Simulation summary

Calculations on InGaN<sub>2</sub> [R3m, No. 160] with PET-OMAD-S (machine-learned potential) yield an average volume per atom of 13.4 A^3/atom. With GGA-PBE, we obtain for a neutral P vacancy in a sheet of BP (32-atom cell, P-rich) a ΔE<sub>f</sub> of 6.59 eV. Calculations on a sheet of Hf2VSe6 with LDA yield a net magnetic moment μ of 0.13 μB/atom. With GGA-PBE, we obtain for a (010)-oriented surface of Ta<sub>2</sub>VC<sub>3</sub> [Immm, No. 71] (6.5 Å film) (remark: doubtful: it includes the strain energy of another functional's geometry) a surface energy σ of 1.50 J/m^2. Calculations on Ag4Al3GaO8 [R-3m] with HSEsol yield a theoretical VBM–CBM gap of 2.63 eV. Calculations on a (010)-oriented surface of Ta<sub>2</sub>Mo<sub>2</sub>AsP<sub>3</sub> [Cm, No. 8] (6.6 Å film) with r2SCAN+SOC (remark: doubtful: it includes the strain energy of another functional's geometry) yield a surface energy σ of 2.46 J/m^2. With GGA-PBEsol, we obtain for a (111)-cut slab of Mg<sub>3</sub>Sc (about 8 Å thick, with Al for the outermost Mg) a DOS within ~0.2 eV of E<sub>F</sub> of 0.916 states/eV per atom. Calculations on a S-for-Br substitution (next to 1 Cr and 2 Cu) in CuCrBr<sub>4</sub> [P2/m, No. 10] (1 in 16) with r²SCAN yield a DOS within ~0.4 eV of E<sub>F</sub> of 0.438 states/eV per atom, a spin polarisation near the Fermi level of 86.63 %, a total magnetic moment per cell of 11 Bohr magnetons and a highest spin magnetic moment among all atomic sites of 3.025 Bohr magnetons.